DFT results

compound; space group; method; formation energy [eV/atom]
AgCsFeTe₂; I-4m2; r²SCAN+rVV10; -0.48